[PET-OMat-S (machine-learned potential)] (0 0 1)-oriented monoclinic Ni3Pt2 surface (No. 12), t_film = 8.4 Å: surface energy γ = 2.1 J m-2
[RPBE] InCrFe2O4Cl4, sheet (remark: not the ground state): density of electronic states g(E) within roughly 0.4 eV on either side of the Fermi level = 0.385 states/eV per atom, electron spin polarization in an energy window around E_F = -25.43 %, maximum atom-resolved spin moment = 3.914 μB
[DFT-r2SCAN] orthorhombic CuNa2O2 (No. 71): net magnetization = 0.2 μB per atom
[DFT-PBE] Li2GaPTe (P4/mmm), Ge substituting for P, 1 in 5 (remark: doubtful): density of electronic states g(E) within roughly 0.4 eV on either side of the Fermi level = 0.255 states/eV per atom
[DFT-PBE] SnPtSe4 (C2/m), sheet, 1 layer: E_vac − E_CBM = 4.5 eV
[DFT-PBEsol] (11-20)-oriented trigonal AlGaInSb3 surface (No. 156), t_film = 8.9 Å: IP = 4.7 eV
[DFT-PBE] Sn2TaS3Se3, two-dimensional (2D) nanosheet: density of electronic states g(E) within roughly 0.4 eV on either side of the Fermi level = 0.244 states/eV per atom
[MACE-MPA-0 (machine-learned potential)] Pb2SnSe3 (P-3m1), (11-20) surface, 6.4 Å film: surface energy γ = 0.4 J m-2
[DFT-PBEsol] monoclinic GaInSb2 (No. 8): unit-cell edge length a = 14.68 Å, lattice parameter b = 8.901 Å, cell parameter along the c axis = 10.65 Å, density = 5.632 g/cm³, mean NN distance = 2.702 Å, conventional unit-cell parameter β = 133.5 °
[DFT-PBEsol] tetragonal Co2RhTa (No. 123): unit-cell edge length a = 3.703 Å, cell parameter along the c axis = 3.645 Å
[PET-OMAD-S (machine-learned potential)] Ga2PSb (R3m): mean atomic volume = 24 A^3/atom
[PBE0] Ba3BAsO3 (P63/mmc): calculated largest energy gap near the Fermi level = 3.002 eV, calculated energy gap between occupied and unoccupied states = 3.002 eV
[DFT-PBE] (0 1 0)-oriented orthorhombic Al3CuNi2 surface (No. 65), t_film = 6.1 Å (remark: doubtful: it includes the strain energy of another functional's geometry): surface energy γ = 1.5 J m-2
[DFT-PBE] AlNb2C MAX phase (No. 194), neutral missing Al atom (v_{Al}), -0.75% biaxial strain in the (0001) plane of the ordered structure, 32-atom supercell: density of electronic states g(E) within roughly 0.4 eV on either side of the Fermi level = 0.470 states/eV per atom
[DFT-PBEsol] (1 0 0)-oriented monoclinic RhRu surface (No. 5), t_film = 5.7 Å: mean NN distance = 2.546 Å, distance between the top and bottom atomic planes of the slab = 4.359 Å, smallest interatomic separation = 2.494 Å
[DFT-PBE] (11-20)-oriented trigonal HgCd2S2Se surface (No. 156), t_film = 4.3 Å: mean NN distance = 2.507 Å, distance between the top and bottom atomic planes of the slab = 2.741 Å, smallest interatomic separation = 2.478 Å
[DFT-PBE] hexagonal ZrHf (No. 187), Sc-on-Zr substitution (Sc_{Zr}), sublattice concentration 1/18: substitution energy E_sub = -0.1 eV
[HSEsol] orthorhombic SnGeO4 (No. 65): calculated largest energy gap near the Fermi level = 2.282 eV, calculated energy gap between occupied and unoccupied states = 2.282 eV
[DFT-PBEsol] 4H-Ge (P63/mmc), (0001) surface, 20.0 Å film, hydrogen-capped: IP = 4.2 eV
[DFT-PBEsol] (1 1 0)-oriented thortveitite-type Y2Si2O7 surface, t_film = 10.7 Å: surface energy γ = 1.0 J m-2
[DFT-PBE] orthorhombic HgZnMg2SeTe3 (No. 39): harmonic mean of the directional hole effective masses = 0.223 m0, energy of mixing ΔE_mix (reference states: Mg2Hg2SeTe3 and Mg2Zn2SeTe3, both in space group Pmm2) = -3.097 meV per atom
[DFT-PBE] β-AgMgSb (P4/nmm), neutral Ag-on-Sb antisite, 24-atom cell: density of electronic states g(E) within roughly 0.4 eV on either side of the Fermi level = 0.316 states/eV per atom
[DFT-PBEsol] (1 1 0)-oriented rock-salt BiSc surface (No. 225), t_film = 8.4 Å: mean NN distance = 2.929 Å, distance between the top and bottom atomic planes of the slab = 6.829 Å, smallest interatomic separation = 2.859 Å
[DFT-PBEsol] tetragonal LuB2C2 (No. 127): B_0 = 194 GPa
[rev-vdW-DF2] BPS4 (I222), neutral P-on-S antisite, under +2.4% of biaxial strain in the (001) plane, 36-atom cell, from the pure elements: energy of formation = 1.8 eV
[PBE+D3(BJ)] (0 0 1)-oriented NaCl-type LiF surface, t_film = 9.8 Å: calculated band gap E_g = 7.2 eV; vs experiment: bulk LiF (Fm-3m): band gap 13.7 eV (single crystal, direct)
[DFT-PBEsol] monoclinic NbTaP2 (No. 7): calculated largest energy gap near the Fermi level = 0.217 eV
[PBEsol+D3] SnGe2O6 (C2) (remark: doubtful: it includes the strain energy of another functional's geometry): energy of mixing ΔE_mix (reference states: GeO2 and SnO2, both in space group P3221) = -8.367 meV per atom
[RPBE] (1 1 0)-oriented zinc-blende CdSe surface, t_film = 17.2 Å (remark: doubtful: it includes the strain energy of another functional's geometry): surface energy γ = 0.2 J m-2
[DFT-r2SCAN] (1 0 0)-oriented tetragonal AgInTe2 surface (No. 113), t_film = 11.0 Å: E_vac − E_CBM = 4.7 eV
[DFT-PBE] monoclinic Hf6CN3 (No. 6), Zr-on-Hf substitution (Zr_{Hf}) (site 1 of 6), x_Zr = 16.7%: density of electronic states g(E) within roughly 0.4 eV on either side of the Fermi level = 0.453 states/eV per atom
[LAK] chalcopyrite MgSiAs2, neutral Mg antisite on the Si site (Mg_{Si}), 32-atom cell, chemical potentials of the pure elements (remark: doubtful: it includes the strain energy of another functional's geometry): energy of formation = 1.6 eV